DFT results

Sc4CP2 in Pbam, #55 / DFT-r2SCAN / calculated band gap: 0.0 eV